monoclinic intermetallic Mg₈PdPt₂ (C2/m, no. 12) / DFT (r2SCAN) / formation energy from the elements: -0.56 eV atom⁻¹
rhombohedral Mg₄TeSe₃ (R3m, no. 160) / r2SCAN+rVV10 / formation energy from the elements: -1.32 eV atom⁻¹
orthorhombic CaSnO₃ (calcium tin oxide) (Pnma, no. 62) / DFT (r2SCAN) / formation energy from the elements: -2.50 eV atom⁻¹
orthorhombic Nd₂Ti₃O₈Cl₂ (Pbcn, no. 60) / r2SCAN+rVV10 / formation energy from the elements: -3.42 eV atom⁻¹